{"compound": "Ga6SnTe10", "space_group": "C2", "method": "DFT-HSE06", "calculated smallest direct gap [eV]": 1.34, "calculated band gap including spin-orbit coupling [eV]": 1.10, "calculated smallest direct gap including spin–orbit coupling (SOC) [eV]": 1.21}
{"compound": "BiHgITe", "space_group": "P3m1", "method": "DFT-HSE06", "calculated smallest direct gap [eV]": 1.58, "calculated band gap including spin-orbit coupling [eV]": 0.42, "calculated smallest direct gap including spin–orbit coupling (SOC) [eV]": 0.42}
{"compound": "Cl6ErIn2Li", "space_group": "P2_1/c", "method": "DFT-HSE06", "remark": "4f levels left out", "calculated smallest direct gap [eV]": 4.34}
{"compound": "H4NiRa", "space_group": "Cmcm", "method": "DFT-HSE06", "calculated smallest direct gap [eV]": 0.95, "calculated band gap including spin-orbit coupling [eV]": 0.26, "calculated smallest direct gap including spin–orbit coupling (SOC) [eV]": 0.94}